[rev-vdW-DF2] Ti(CH3NCH2)(N(CH3)2)Cl2 adsorbed on Al-terminated Al3Ti(110): shortest Ti-Ti bond length at the adsorbate/surface interface = 2.82 Å, shortest Ti–Al bond length between adsorbate and surface = 2.85 Å, shortest C–Al bond length between adsorbate and surface = 2.08 Å, shortest N–Al bond length between adsorbate and surface = 1.97 Å, shortest Cl–Al bond length between adsorbate and surface = 2.41 Å, d_max(Ti-N) within the adsorbate = 2.30 Å
[rev-vdW-DF2] Ti(cyclo[CCHCHCHCHCH]) adsorbed on Al-terminated γ-TiAl(110): shortest Ti-Ti bond length at the adsorbate/surface interface = 2.63 Å, shortest Ti–Al bond length between adsorbate and surface = 2.73 Å, shortest C–Al bond length between adsorbate and surface = 2.01 Å, d_max(Ti-C) within the adsorbate = 2.40 Å, d_max(C-C) within the adsorbate = 1.46 Å
[rev-vdW-DF2] TiF3 adsorbed on the Si-terminated C54 TiSi2(111) surface: shortest Ti-Ti bond length at the adsorbate/surface interface = 2.88 Å, shortest Ti–Si bond length between adsorbate and surface = 3.00 Å, intramolecular Ti–F bond length of the adsorbed species = 1.78 Å
[rev-vdW-DF2] TiCp(NH)Cl3 adsorbed on N/Ti-terminated TiN(100): shortest Ti-Ti bond length at the adsorbate/surface interface = 3.37 Å, shortest Cl–Ti bond length between adsorbate and surface = 2.49 Å, shortest N–Ti bond length between adsorbate and surface = 2.04 Å, d_max(Ti-C) within the adsorbate = 2.41 Å, d_max(C-C) within the adsorbate = 1.42 Å, d_max(Ti-Cl) within the adsorbate = 2.60 Å